Simulation summary

α-cristobalite SiO₂(101) surface with 4.9 single silanol groups per nm², Ni atom (in HNiS; bonded to S, and to 2 O of the surface) of the adsorbed product of the step O-Ni(C5H5)* + H2S → O-Ni(SH)* + CpH (earlier: NiCp2 binds at O-H and loses Cp as CpH), adsorbate coverage of 0.61 per nm² by PBEsol ΔSCF on r2SCAN+rVV10 geometries (remark: not checked against measurements; the product may have lower forms; less sure, as electrons probably drifted into a level that the hole pulls down; about the mean of a spin-split line; functionals disagree widely; less sure for a transition metal in a compound) => XPS chemical shift of Ni 2p3/2 vs. Ni bonded to 4 C in Ni(CO)₄(g) -1.39 eV